DFT results

| Compound | Space group | Case | Theory | Remark | Result |
|---|---|---|---|---|---|
| GaGePt | F-43m, cubic | on the lattice of CoGaGe | r2SCAN+rVV10 | - | density of electronic states g(E) within roughly 0.2 eV on either side of the Fermi level 0.291 states/eV per atom; average band velocity magnitude at EF 10.16 10⁵ m/s; intraband plasma frequency ωp (isotropic average) 7.925 eV; ρ0λ averaged over transport directions 9.012 10⁻¹⁶ Ω m² |
| Nb2S5 | C2/c, monoclinic | - | vdW-DF3-opt2 | - | computed band gap 0.33 eV |
| GeMo2 | P-3m1, trigonal | - | PBEsol+DMFT | - | maximum long-time d-shell magnetic moment in the paramagnetic phase 0.099 μB; maximum short-time (τ = 0) d-shell moment 1.744 μB; quasiparticle mass enhancement 1.112 |
| AlCaGe2Mg | I-4m2, tetragonal | - | DFT (LDA) | - | density of electronic states g(E) within roughly 0.2 eV on either side of the Fermi level 0.328 states/eV per atom |
| YBiS2Se | P2/m | - | r2SCAN+D3(BJ) | - | atomic volume 26.8 A^3/atom |
| PbPtS6Zr | P3m1, trigonal | - | r2SCAN+rVV10+SOC | - | conduction-band effective mass 0.58 m0 |
| MgNiRuZr | F-43m, cubic | on the lattice of ZrRuNiIn | hybrid DFT (HSE06) | doubtful | largest atomic spin magnetic moment 0.667 μB |
| AlInSi2O7 | C2 | - | DFT (r2SCAN) | - | atomic volume 10.7 A^3/atom |
| CoSiZn | P21/m, monoclinic | on the lattice of CoAlSi | AM05 | - | computed band gap 0.00 eV |
| BaCu2S4Si | I-42m, tetragonal | - | DFT-PBEsol | - | atomic volume 20.1 A^3/atom |
| Hf5Pt3 | P-4m2, tetragonal | +3% uniaxial strain along [001] | DFT-PBEsol | - | atomic volume 18.5 A^3/atom |
| CGe3Si2Sn2 | Amm2, orthorhombic | -4.5% uniaxial strain along [001], other dimensions held | DFT (r2SCAN) | without LO-TO splitting | highest phonon wavenumber at q = 0 (without LO–TO splitting) 553 cm^-1 |
| CaInLiY | F-43m, cubic | on the lattice of CaLiScIn | DFT (r2SCAN) | - | min. optical phonon freq. at Γ (imag. as negative) 131.5 cm^-1 |
| Ir4Ru | R-3m, rhombohedral | - | DFT (r2SCAN) | without LO-TO splitting | highest phonon wavenumber at q = 0 (without LO–TO splitting) 220 cm^-1 |
| AlMgNiPt | F-43m, cubic | - | DFT (LDA) | - | density of electronic states g(E) within roughly 0.2 eV on either side of the Fermi level 0.469 states/eV per atom; average band velocity magnitude at EF 6.810 10⁵ m/s |
| Al2GaNP2 | Cm, monoclinic | - | hybrid DFT (HSE06) | doubtful: it includes the strain energy of another functional's geometry | formation energy from the elements -0.69 eV per atom |